Computed values

β-Si3N4 [P63/m, no. 176], boron interstitial (B_i)
functional: DD-RSH-CAM
remark: the guest may have taken a host atom's site
B–N nearest-neighbour bond length for charge +1: 1.47 Å
B–N nearest-neighbour bond length for charge 0: 1.49 Å

YAl3N4 [Cm], B on N's site, an ordered alloy, on the 2a site with 2 Al + 2 Y neighbours at a mean 1.99 Å
functional: r²SCAN
B–N nearest-neighbour bond length for charge +5: 1.51 Å
off-centre displacement of the B atom at charge +5: 2.84 Å
B–N nearest-neighbour bond length for charge +4: 1.52 Å
off-centre displacement of the B atom at charge +4: 2.74 Å
B–N nearest-neighbour bond length for charge +2: 1.32 Å
off-centre displacement of the B atom at charge +2: 2.35 Å